Calculated properties

formula & system & functional & remark & result \\
\hline
the aqueous equilibrium [ZnF3(H2O)2]⁻ ⇌ [ZnF3(OH)(H2O)]²⁻ + H⁺ & - & PBE0-D3(BJ)/SMD//B3LYP-D4 with 12 explicit outer waters & the same calculation in ωB97M-V/SMD missed its lab check; the method's mean absolute error on like measurements is 2.2 log units & pKa at 25 °C 9.2 \\
aqueous equilibrium [SiF2(OH)3]⁻ ⇌ [SiO2F2]²⁻ + H2O + H⁺ & - & ωB97M-V/SMD//B3LYP-D4 with no outer waters and a literature proton hydration energy & this method missed its lab check; the method's mean absolute error on like measurements is 4.1 log units & pKa at 25 °C 23.2; standard Gibbs energy of reaction at 25 °C 132.6 kJ/mol \\
dissociation of aqueous [SbF2(OH)(H2O)2] into [SbF2(OH)2]⁻, H⁺ and H2O & - & DLPNO-CCSD(T)/CBS//B3LYP-D4 plus ωB97M-V/SMD solvation with no outer waters and a literature proton hydration energy & the same calculation in ωB97M-V/SMD missed its lab check; the method's mean absolute error on like measurements is 4.4 log units & pKa at 25 °C 4.4 \\
dissociation of aqueous [Ta(C6H6O7)(OH)3(H2O)] into [Ta(C6H5O7)(OH)3]⁻, H⁺ and H2O & ligand, in any protonation state: citrate & r2SCAN-D4/SMD//B3LYP-D4 with 12 explicit outer waters & the same calculation in ωB97M-V/SMD missed its lab check; the method's mean absolute error on like measurements is 2.6 log units & pKa at 25 °C -3.4 \\
deprotonation of [Zr(OH)4(H2O)2] to [Zr(OH)5(H2O)]⁻ and H⁺ in aqueous solution & - & ωB97M-V/SMD//B3LYP-D4 with 12 explicit outer waters & this method missed its lab check; the method's mean absolute error on like measurements is 1.6 log units & pKa at 25 °C 7.3; standard Gibbs energy of reaction at 25 °C 41.8 kJ/mol \\
acid-base equilibrium [TeOF5]⁻ + H2O ⇌ H⁺ + [TeOF5(OH)]²⁻ in water & - & PBE0-D3(BJ)/SMD//B3LYP-D4 with 12 explicit outer waters & the same calculation in ωB97M-V/SMD missed its lab check; the method's mean absolute error on like measurements is 2.2 log units & pKa at 25 °C 9.7 \\
[Cr(OH)(H2O)4]⁺(aq) = [Cr(OH)2(H2O)3](aq) + H⁺(aq) & - & PBE0-D3(BJ)/SMD//B3LYP-D4 with no outer waters and a literature proton hydration energy & the same calculation in ωB97M-V/SMD missed its lab check; the method's mean absolute error on like measurements is 4.1 log units & pKa at 25 °C 12.3 \\
acid-base equilibrium [Si(C3H2O4)(OH)3]⁻ + H2O ⇌ H⁺ + [Si(C3H2O4)(OH)4]²⁻ in water & ligand, in any protonation state: malonate & ωB97M-V/SMD//B3LYP-D4 with 12 explicit outer waters & this method missed its lab check; the method's mean absolute error on like measurements is 1.6 log units; a species often fell apart among outer waters & pKa at 25 °C 9.0; standard Gibbs energy of reaction at 25 °C 51.2 kJ/mol \\
deprotonation of [Cr(OH)3(H2O)3] to [Cr(OH)4(H2O)2]⁻ and H⁺ in aqueous solution & - & PBE0-D3(BJ)/SMD//B3LYP-D4 with 12 explicit outer waters & the same calculation in ωB97M-V/SMD missed its lab check; the method's mean absolute error on like measurements is 2.2 log units & pKa at 25 °C 7.9 \\
dissociation of aqueous C10H17N2O8⁺ into H⁺ and C10H16N2O8 & ligand, in any protonation state: ethylenediaminetetraacetate & LC-ωPBE-D3(BJ)/SMD//B3LYP-D4 with no outer waters and a literature proton hydration energy & the same calculation in ωB97M-V/SMD missed its lab check; the method's mean absolute error on like measurements is 3.8 log units & pKa at 25 °C 2.6 \\
the aqueous equilibrium C9H7NO ⇌ C9H6NO⁻ + H⁺ & ligand, in any protonation state: 8-hydroxyquinolinate & ωB97M-V/SMD//B3LYP-D4 with no outer waters and a literature proton hydration energy & this method missed its lab check; the method's mean absolute error on like measurements is 3.0 log units & pKa at 25 °C 14.2; standard Gibbs energy of reaction at 25 °C 81.0 kJ/mol \\
dissociation of [Sr(H2O)9]²⁺ into [Sr(OH)(H2O)7]⁺, H2O and H⁺ in water & - & ωB97M-V/SMD//B3LYP-D4 with 12 explicit outer waters & this method missed its lab check; the method's mean absolute error on like measurements is 1.6 log units & pKa at 25 °C 14.3; standard Gibbs energy of reaction at 25 °C 81.6 kJ/mol \\
deprotonation of [MoO2F(OH)(H2O)2] to [MoO3F(H2O)2]⁻ and H⁺ in aqueous solution & - & r2SCAN-D4/SMD//B3LYP-D4 with 12 explicit outer waters & the same calculation in ωB97M-V/SMD missed its lab check; the method's mean absolute error on like measurements is 2.6 log units & pKa at 25 °C 2.0 \\
deprotonation of [Pd(OH)2(H2O)2] to [Pd(OH)3(H2O)]⁻ and H⁺ in aqueous solution & - & r2SCAN-D4/SMD//B3LYP-D4 with 12 explicit outer waters & the same calculation in ωB97M-V/SMD missed its lab check; the method's mean absolute error on like measurements is 2.6 log units & pKa at 25 °C 5.9 \\
[Co(C5H7O2)(H2O)4]⁺(aq) = [Co(C5H7O2)(OH)(H2O)3](aq) + H⁺(aq) & ligand, in any protonation state: acetylacetonate & PBE0-D3(BJ)/SMD//B3LYP-D4 with 12 explicit outer waters & the same calculation in ωB97M-V/SMD missed its lab check; the method's mean absolute error on like measurements is 2.2 log units & pKa at 25 °C 6.7 \\
aqueous equilibrium [Zn(C6H5O7)(H2O)3]⁻ ⇌ [Zn(C6H5O7)(OH)(H2O)]²⁻ + H2O + H⁺ & ligand, in any protonation state: citrate & r2SCAN-D4/SMD//B3LYP-D4 with no outer waters and a literature proton hydration energy & the same calculation in ωB97M-V/SMD missed its lab check; the method's mean absolute error on like measurements is 4.0 log units & pKa at 25 °C 11.0 \\
the aqueous equilibrium [Fe(NH3)(H2O)5]²⁺ ⇌ [Fe(NH3)(OH)(H2O)3]⁺ + H2O + H⁺ & - & r2SCAN-D4/SMD//B3LYP-D4 with 12 explicit outer waters & the same calculation in ωB97M-V/SMD missed its lab check; the method's mean absolute error on like measurements is 2.6 log units & pKa at 25 °C 5.6 \\
deprotonation of [AsCl(OH)2] to [AsOCl(OH)]⁻ and H⁺ in aqueous solution & - & PBE0-D3(BJ)/SMD//B3LYP-D4 with no outer waters and a literature proton hydration energy & the same calculation in ωB97M-V/SMD missed its lab check; the method's mean absolute error on like measurements is 4.1 log units & pKa at 25 °C 9.8 \\
the aqueous equilibrium [SbCl3(OH)]⁻ + H2O ⇌ [SbCl3(OH)2]²⁻ + H⁺ & - & PBE0-D3(BJ)/SMD//B3LYP-D4 with 12 explicit outer waters & the same calculation in ωB97M-V/SMD missed its lab check; the method's mean absolute error on like measurements is 2.2 log units; a species often fell apart among outer waters & pKa at 25 °C 2.8 \\
[Zn(C2H4NO2)(H2O)4]⁺(aq) = [Zn(C2H4NO2)(OH)(H2O)3](aq) + H⁺(aq) & ligand, in any protonation state: glycinate & ωB97M-V/SMD//B3LYP-D4 with 12 explicit outer waters plus a DLPNO-CCSD(T) correction found without them & the same calculation in ωB97M-V/SMD missed its lab check; the method's mean absolute error on like measurements is 1.9 log units & pKa at 25 °C 9.6 \\
dissociation of aqueous [AlF3(H2O)3] into [AlF3(OH)(H2O)]⁻, H⁺ and H2O & - & ωB97M-V/SMD//B3LYP-D4 with 12 explicit outer waters & this method missed its lab check; the method's mean absolute error on like measurements is 1.6 log units & pKa at 25 °C 8.7; standard Gibbs energy of reaction at 25 °C 49.7 kJ/mol \\
aqueous equilibrium [NbO(OH)4(H2O)]⁻ ⇌ [NbO2(OH)3]²⁻ + H2O + H⁺ & - & ωB97M-V/SMD//B3LYP-D4 with 12 explicit outer waters plus a DLPNO-CCSD(T) correction found without them & the same calculation in ωB97M-V/SMD missed its lab check; the method's mean absolute error on like measurements is 1.9 log units & pKa at 25 °C 10.0 \\
the aqueous equilibrium [Fe(C2H3O2)(H2O)5]²⁺ ⇌ [Fe(C2H3O2)(OH)(H2O)4]⁺ + H⁺ & ligand, in any protonation state: acetate & r2SCAN-D4/SMD//B3LYP-D4 with 12 explicit outer waters & the same calculation in ωB97M-V/SMD missed its lab check; the method's mean absolute error on like measurements is 2.6 log units & pKa at 25 °C 0.1 \\
reversible dissociation of C3H4N2(aq) to C3H3N2⁻(aq) and H⁺(aq) & ligand, in any protonation state: imidazole & PBE0-D3(BJ)/SMD//B3LYP-D4 with 12 explicit outer waters & the method's mean absolute error on like measurements is 1.6 log units & pKa at 25 °C 14.0 \\
the aqueous equilibrium [Pb(OH)2(H2O)2] ⇌ [Pb(OH)3]⁻ + H2O + H⁺ & - & ωB97M-V/SMD//B3LYP-D4 with no outer waters and a literature proton hydration energy & this method missed its lab check; the method's mean absolute error on like measurements is 4.1 log units & pKa at 25 °C 11.2; standard Gibbs energy of reaction at 25 °C 64.0 kJ/mol \\
proton dissociation step [VF(H2O)5]^2+ <=> [VF(OH)(H2O)4]^+ + H^+ in water & - & PBE0-D3(BJ)/SMD//B3LYP-D4 with 12 explicit outer waters & the same calculation in ωB97M-V/SMD missed its lab check; the method's mean absolute error on like measurements is 2.2 log units & pKa at 25 °C 1.1 \\
dissociation of [In(NH3)3(H2O)3]³⁺ into [In(NH3)3(OH)(H2O)2]²⁺ and H⁺ in water & - & ωB97M-V/C-PCM//B3LYP-D4 with no outer waters and a literature proton hydration energy & the same calculation in ωB97M-V/SMD missed its lab check & pKa at 25 °C -3.1 \\
[Ga(C3H2O4)(H2O)4]⁺(aq) = [Ga(C3H2O4)(OH)(H2O)3](aq) + H⁺(aq) & ligand, in any protonation state: malonate & r2SCAN-D4/SMD//B3LYP-D4 with no outer waters and a literature proton hydration energy & the same calculation in ωB97M-V/SMD missed its lab check; the method's mean absolute error on like measurements is 4.0 log units & pKa at 25 °C 0.6 \\
[VOCl(OH)(H2O)3]⁺(aq) = [VO2Cl(H2O)3](aq) + H⁺(aq) & - & DLPNO-CCSD(T)/CBS//B3LYP-D4 plus ωB97M-V/SMD solvation with no outer waters and a literature proton hydration energy & the same calculation in ωB97M-V/SMD missed its lab check; the method's mean absolute error on like measurements is 4.4 log units & pKa at 25 °C -9.9 \\
deprotonation of [Hf(C6H4O2)(OH)2(H2O)2] to [Hf(C6H4O2)(OH)3(H2O)]⁻ and H⁺ in aqueous solution & ligand, in any protonation state: catecholate & ωB97M-V/C-PCM//B3LYP-D4 with no outer waters and a literature proton hydration energy & the same calculation in ωB97M-V/SMD missed its lab check & pKa at 25 °C 2.5 \\
deprotonation of [As(H2PO4)(OH)2] to [As(HPO4)(OH)2]⁻ and H⁺ in aqueous solution & ligand, in any protonation state: phosphate & DLPNO-CCSD(T)/CBS//B3LYP-D4 plus ωB97M-V/SMD solvation with no outer waters and a literature proton hydration energy & the same calculation in ωB97M-V/SMD missed its lab check; the method's mean absolute error on like measurements is 4.4 log units & pKa at 25 °C 2.4 \\
the aqueous equilibrium [Sc(NH3)(H2O)7]³⁺ ⇌ [Sc(NH3)(OH)(H2O)4]²⁺ + 2 H2O + H⁺ & - & DLPNO-CCSD(T)/CBS//B3LYP-D4 plus ωB97M-V/SMD solvation with no outer waters and a literature proton hydration energy & the same calculation in ωB97M-V/SMD missed its lab check; the method's mean absolute error on like measurements is 4.4 log units & pKa at 25 °C -3.3 \\